DFT results

* (101) face of alpha-cristobalite SiO2 carrying 4.9 hydroxyls per square nanometre as single silanols, F atom (in CF2O; bonded to C; one of 2 alike) of reacted COF2 (turned into CHF2O2 (with OH from the slab, on Si)), coverage 0.61 per nm²: r2SCAN ΔSCF on r2SCAN+rVV10 geometries (remark: its lab check passed, but had no case like this; other products may be lower) BE(F 1s) relative to E_vac of the surface prior to adsorption (single-line experimental calibration) 692.99 eV
* bare (0001)-oriented ruthenium surface, F atom (bonded to Ta; F-Ta 1.87 Å) of intact adsorbed TaF5, coverage 0.99 per nm²: r2SCAN ΔSCF on r2SCAN+rVV10 geometries (remark: its lab check passed, but had no case like this) fluorine 1s electron binding energy below the Fermi level after calibration against a single experimental peak 684.33 eV